tetragonal SrZnSn$_3$ (space group I4mm) by r2SCAN => density of states within about 0.2 eV of the Fermi level 0.341 states/eV per atom, Drude plasma energy (mean over directions) 6.156 eV, resistivity times mean free path, ρλ (mean over directions) 15.02 10⁻¹⁶ Ω m²
hexagonal BaAuSn (space group P6$_3$/mmc) by HSE06 => density of states within about 0.2 eV of the Fermi level 0.840 states/eV per atom, shear modulus (Hill average) 10.47 GPa, Young's modulus (Hill average) 29.05 GPa, elastic constant C11 72.43 GPa, elastic constant C12 63.65 GPa, elastic constant C13 24.33 GPa
orthorhombic TaWCN (space group Pmm2) by r2SCAN-L => density of states within about 0.2 eV of the Fermi level 0.072 states/eV per atom
trigonal LaZnAs (space group P3m1), cell parameters taken from LaAuAs by r2SCAN => density of states within about 0.2 eV of the Fermi level 0.114 states/eV per atom
Li3Sn (space group Fm-3m), at 3 GPa by r2SCAN => density of states within about 0.2 eV of the Fermi level 0.292 states/eV per atom, mean Fermi velocity 8.854 10⁵ m/s
In2GaP2Sb (space group P3m1) by vdW-DF-cx => density of states within about 0.2 eV of the Fermi level 0.101 states/eV per atom
hexagonal Zr$_3$Ag$_3$Cu$_2$ (space group P-62m) by HSEsol => density of states within about 0.2 eV of the Fermi level 0.753 states/eV per atom
hexagonal Ga$_5$Si (space group P-62m), cell parameters taken from Al$_5$Si by PBEsol => density of states within about 0.2 eV of the Fermi level 0.394 states/eV per atom, Drude plasma energy (mean over directions) 13.26 eV, Drude plasma energy (in the basal plane) 13.34 eV, Drude plasma energy (along c) 13.10 eV, resistivity times mean free path, ρλ (mean over directions) 4.660 10⁻¹⁶ Ω m², resistivity times mean free path, ρλ (in the basal plane) 4.625 10⁻¹⁶ Ω m²
CaAuZn2Si (space group I4mm) by r2SCAN+SOC => density of states within about 0.2 eV of the Fermi level 0.292 states/eV per atom
tetragonal LaN$_2$ (space group I4/mmm) by OFR2 => density of states within about 0.2 eV of the Fermi level 0.641 states/eV per atom, mean Fermi velocity 4.615 10⁵ m/s
tetragonal TiMoCN (space group P4mm), cell parameters taken from TiNbCN by SOGGA => density of states within about 0.2 eV of the Fermi level 0.551 states/eV per atom
tetragonal RuCoNiAl$_3$ (space group P4mm), +2% (110) biaxial strain by HSE06 => density of states within about 0.2 eV of the Fermi level 0.201 states/eV per atom, energy relative to the unstrained cell 12.01 meV/atom, mean in-plane stress, positive in tension 7.609 GPa